Simulation summary

Calculations on a Tc-for-Sn substitution in rutile tin dioxide (charge +1, spin 1, about C2h symmetry, nucleus: Sn with 6 O at 2.05 to 2.13 Å, 3.2 Å from the atom with the most spin, mean of 2 alike) with HSE06 (remark: the isotropic part lacks core polarization) yield a principal ¹¹⁹Sn hyperfine coupling constant of smallest magnitude of -294 MHz, an intermediate-magnitude principal value of the ¹¹⁹Sn hyperfine tensor of -294 MHz and a largest-magnitude ¹¹⁹Sn A-tensor principal component of -318 MHz.